First-principles data

ωB97X-D3(BJ) run on complex between the products MoO(CH3)F3 and SiF(OSiH3)3 of the gas-phase reaction of MoOF4 with Si(CH3)(OSiH3)3, singlet; second reactant: a molecular model of a methyl; surface modeled: a low-k organosilicate finished: entropy with respect to the infinitely separated reactants (298 K, 1 bar) = -162.7 J/(mol K), net Hirshfeld charge on the first reactant moiety = -0.05 e
ωB97X-D3(BJ) run on post-reaction complex of the ligand exchange HfF4 + SiH2Cl2 → HfHF3 + SiHCl2F in the gas phase, in the singlet electronic state finished: entropy with respect to the infinitely separated reactants (298 K, 1 bar) = -140.4 J/(mol K), net Hirshfeld charge on the first reactant moiety = -0.09 e
ωB97X-D3(BJ) run on intermediate in the homogeneous gas-phase conversion of AlCl3 and N2H4 into Al(NH2NH)Cl2 and HCl via protolysis, singlet, whose only reacting bonds are the old H-N and the new Al-N, off the path finished: entropy with respect to the infinitely separated reactants (298 K, 1 bar) = -159.7 J/(mol K), additional inter-reactant Cl–H bond distance = 1.94 Å, Mayer bond order of the additional Cl–H bond between the two reactants = 0.29, net Hirshfeld charge on the first reactant moiety = -0.33 e
ωB97X-D3(BJ) run on the reactant complex of the gas-phase abstraction Zn(C2H5)2 + Cl → Zn(C2H4)(C2H5) + HCl, doublet finished: entropy with respect to the infinitely separated reactants (298 K, 1 bar) = -101.4 J/(mol K), additional inter-reactant Zn–Cl bond distance = 2.14 Å, Mayer bond order of the additional Zn–Cl bond between the two reactants = 0.98, net Hirshfeld charge on the first reactant moiety = 0.35 e, fragment spin population of reactant 1 = 0.97
ωB97X-D3(BJ) run on the product complex of the gas-phase silylation MoH2Cp2 + SiH4 → MoH2(SiH3)Cp + CpH, singlet finished: entropy with respect to the infinitely separated reactants (298 K, 1 bar) = -147.6 J/(mol K), additional inter-reactant C–Si bond distance = 2.66 Å, Mayer bond order of the additional C–Si bond between the two reactants = 0.18, additional inter-reactant H–Si bond distance = 1.99 Å, Mayer bond order of the additional H–Si bond between the two reactants = 0.22, net Hirshfeld charge on the first reactant moiety = 0.13 e
ωB97X-D3(BJ) run on reactant complex (RC) for MoOCl4 + SiH(OSiH3)3 → MoO(Si(OSiH3)3)Cl3 + HCl in the gas phase, singlet; second reactant: a molecular model of a hydride; surface modeled: silica finished: entropy with respect to the infinitely separated reactants (298 K, 1 bar) = -192.0 J/(mol K), additional inter-reactant Mo–O bond distance = 2.49 Å, Mayer bond order of the additional Mo–O bond between the two reactants = 0.17, net Hirshfeld charge on the first reactant moiety = 0.06 e
ωB97X-D3(BJ) run on reactant complex for MoF6 + Si(NH2)(OSiH3)3 → Mo(NHSi(OSiH3)3)F5 + HF in the gas phase, singlet; second reactant: a molecular model of an amino group on oxide; surface modeled: silicon oxynitride finished: entropy with respect to the infinitely separated reactants (298 K, 1 bar) = -200.1 J/(mol K), net Hirshfeld charge on the first reactant moiety = -0.16 e
ωB97X-D3(BJ) run on the product complex of the gas-phase reaction WF6 + Si(OH)(OSiH3)3 → W(OSi(OSiH3)3)F5 + HF, singlet; second reactant: a molecular model of a lone silanol; surface modeled: silica finished: entropy with respect to the infinitely separated reactants (298 K, 1 bar) = -171.4 J/(mol K), net Hirshfeld charge on the first reactant moiety = -0.06 e
ωB97X-D3(BJ) run on reactant complex (RC) for WCl5 + HOSiH2OSiH2OH → W(OSiH2OSiH2OH)Cl4 + HCl in the gas phase, doublet; second reactant: a molecular model of a pair of neighbouring silanols; surface modeled: silica finished: entropy with respect to the infinitely separated reactants (298 K, 1 bar) = -183.5 J/(mol K), net Hirshfeld charge on the first reactant moiety = -0.22 e, fragment spin population of reactant 1 = 0.98
ωB97X-D3(BJ) run on reactant complex of the gas-phase reaction MoCl5 + cyclo[NHSiH2NHSiH2] → Mo(cyclo[NSiH2NHSiH2])Cl4 + HCl, doublet; second reactant: a molecular model of a silazane ring of two Si; surface modeled: silicon nitride (remark: a structure keeps a stray imaginary mode) finished: entropy with respect to the infinitely separated reactants (298 K, 1 bar) = -183.3 J/(mol K)
ωB97X-D3(BJ) run on reactant complex (MoOCl4 + Si(O)(OSiH3)2 → MoO(OSiCl(OSiH3)2)Cl3, gas phase), singlet; second reactant: a molecular model of a silanone, which is an Si=O; surface modeled: silica finished: entropy with respect to the infinitely separated reactants (298 K, 1 bar) = -185.7 J/(mol K), additional inter-reactant Mo–O bond distance = 2.28 Å, Mayer bond order of the additional Mo–O bond between the two reactants = 0.26, net Hirshfeld charge on the first reactant moiety = 0.34 e
ωB97X-D3(BJ) run on an intermediate of the gas-phase reaction HN(CH3)2 + Si(OCH3)(OSiH3)3 → CH3OH + Si(OSiH3)3(N(CH3)2), singlet, whose only reacting bonds are the old H-N and the new Si-N; second reactant: a molecular model of a methoxy group; surface modeled: silica finished: entropy with respect to the infinitely separated reactants (298 K, 1 bar) = -227.9 J/(mol K), net Hirshfeld charge on the first reactant moiety = 0.39 e
ωB97X-D3(BJ) run on complex between the products MoH(O)2Br and SiBr(NH2)3 of the gas-phase reaction of MoO2Br2 with SiH(NH2)3, singlet; second reactant: a molecular model of a hydride on nitride; surface modeled: silicon nitride finished: entropy with respect to the infinitely separated reactants (298 K, 1 bar) = -197.1 J/(mol K), additional inter-reactant Mo–Si bond distance = 3.04 Å, Mayer bond order of the additional Mo–Si bond between the two reactants = 0.13, additional inter-reactant Mo–N bond distance = 2.43 Å, Mayer bond order of the additional Mo–N bond between the two reactants = 0.29, net Hirshfeld charge on the first reactant moiety = -0.29 e
ωB97X-D3(BJ) run on the reactant complex of the gas-phase insertion RhCl(CO)2 + SiCl2 → Rh(SiCl3)(CO)2, singlet finished: entropy with respect to the infinitely separated reactants (298 K, 1 bar) = -181.6 J/(mol K), additional inter-reactant Rh–Cl bond distance = 2.39 Å, Mayer bond order of the additional Rh–Cl bond between the two reactants = 0.47, net Hirshfeld charge on the first reactant moiety = 0.12 e
ωB97X-D3(BJ) run on entrance-channel complex of the gas-phase Co(CO)3 + NH3 → CoH(NH2)(CO)3 oxidative addition, calculated as a doublet finished: entropy with respect to the infinitely separated reactants (298 K, 1 bar) = -123.5 J/(mol K), net Hirshfeld charge on the first reactant moiety = -0.25 e, fragment spin population of reactant 1 = 0.98
ωB97X-D3(BJ) run on post-reaction complex of the ligand exchange CrO2Cl2 + AlH3 → CrH(O)2Cl + AlH2Cl in the gas phase, in the singlet electronic state finished: entropy with respect to the infinitely separated reactants (298 K, 1 bar) = -134.5 J/(mol K), additional inter-reactant Cr–Al bond distance = 2.81 Å, Mayer bond order of the additional Cr–Al bond between the two reactants = 0.27, additional inter-reactant Cr–H bond distance = 1.65 Å, Mayer bond order of the additional Cr–H bond between the two reactants = 0.54, additional inter-reactant Cl–Al bond distance = 2.19 Å